Computed values

crystal; space group; method; bandgap difference (lowest direct − fundamental, DD-r2SCANH) [eV]
SnSeS; No. 14; DD-r2SCANH with spin-orbit coupling; 0.00
Cu2Al2SeS3; No. 5; DD-r2SCANH with spin-orbit coupling; 0.00
CaSnO3; R-3; DD-r2SCANH with spin-orbit coupling; 0.27
wurtsalt ZnZrN2; -; DD-r2SCANH with spin-orbit coupling; 0.70
CsNbN2; No. 227; DD-r2SCANH with spin-orbit coupling; 0.01
lithium hexafluoroniobate; No. 148; DD-r2SCANH with spin-orbit coupling; 0.05
MgSn2O5; No. 63; DD-r2SCANH with spin-orbit coupling; 0.17
cristobalite-like GeSe2; I-42d; DD-r2SCANH with spin-orbit coupling; 0.36